transition-state theory on HSE06-D3(BJ)//r2SCAN+rVV10 run on alpha-cristobalite SiO2(101) with 4.9 surface Si-H sites/nm², reaction MoOCl4 → MoOCl4* (with its Mo=O added across a bond of the surface's Si, which opens), 1.63 nm² supercell, gas pressure 10 Pa (remark: r2SCAN+rVV10 missed its lab check on sticking probabilities; with estimated vibrations) finished: log10 of the rate constant of the reaction from the adsorbed state in s⁻¹ (250 °C) = -5.2